First-principles data

When CuSnSb in P3m1 is calculated with HSE06 hybrid DFT (remark: doubtful: it relaxed to a cell whose proportions differ from the given one's by over 8%), the lowest optical phonon at the zone centre (negative if imaginary) is 89.16 cm⁻¹.